Q: What does HSE06 give for germanium at the zirconium position paired with titanium at the zirconium position in monoclinic ZrO2 (space group P21/c) (charge +1, spin 1/2, about C1 symmetry, nucleus: Zr with 7 O at 2.02 to 2.32 Å, 2.23 Å from the atom with the most spin) (remark: a lower, rearranged state exists)?
A: The ⁹¹Zr quadrupole coupling constant C_Q is -29.7 MHz, the nuclear quadrupole coupling asymmetry η is 0.51, the site spin magnetisation (Voronoi-cell integration) is -0.007 electrons, the spin-up minus spin-down s occupation in the atom's PAW sphere is -0.002 electrons and the d-orbital spin population in the atom's PAW sphere is -0.006 electrons.